Within PBEsol on r2SCAN+rVV10 geometries, an unsupported 6-cation-layer slab model of the rutile (P42/mnm) TiO2 (110) surface (2×1 in-plane supercell, bare slab, 2 Gd replacing Ti plus 1 O vacancy in a 38 Å² cell, dopants in the topmost cation layer) (remark: the same calculation in r2SCAN+rVV10 missed its lab check; includes a lasting rearrangement of the host) is found to have an energy of segregation from the middle of the film (negative if exothermic) of -0.307 eV per Gd. a free-standing (111) film of 6 cation layers cut from monoclinic (P21/c) HfO2 (bare, doped with 2 Gd for Hf and 1 O vacancy per 49 Å² cell, dopants in the outermost cation layer) was studied in LDA on r2SCAN+rVV10 geometries (remark: the same calculation in r2SCAN+rVV10 missed its lab check), where its energy of segregation from the middle of the film (negative if exothermic) equals -1.077 eV per Gd.